Calculated properties

Task: estimate the ωB97M-V//PBE0-D3(BJ) result for the gas-phase reaction [Al(NHtBu)3]2 → 2 Al(NHtBu)3 (remark: not checked against measurements).
Answer: ΔH_298K of dissociation 237.0 kJ mol⁻¹, Gibbs free energy change of the reaction at 298 K and 1 bar 165 kJ mol⁻¹, Gibbs free energy change of the reaction at 500 K and 1 bar 116 kJ mol⁻¹ and Gibbs free energy change of the reaction at 700 K and 1 bar 68 kJ mol⁻¹